We ran DFT-HSE06 on an indium atom occupying a silicon lattice site in titanite-type CaAlSiO4F (1-in-4 replacement) and found that its a-axis lattice constant is 6.597 Å, its unit-cell parameter b is 8.663 Å, its c-axis length is 7.151 Å, its doped-site bond distance d_avg, averaged over the 4 nearest neighbours is 2.002 Å and its volumetric strain based on volume per atom is 5.317 %. We ran DFT-r2SCAN on a germanium atom occupying a gallium lattice site in CaScGa (space group P4/nmm, tetragonal) (1-in-8 replacement) and found that its a-axis lattice constant is 4.731 Å, its c-axis length is 7.015 Å, its doped-site bond distance d_avg, averaged over the 5 nearest neighbours is 2.842 Å and its volumetric strain based on volume per atom is -0.444 %.